Calculated properties

Task: estimate the r2SCAN+rVV10 result for C<sub>8</sub>H<sub>8</sub>CaO<sub>8</sub> in P-1.
Answer: average net Bader charge per Ca atom 1.67 e, average net Bader charge per H atom 0.50 e, average net Bader charge per C atom 0.56 e and average net Bader charge per O atom -1.27 e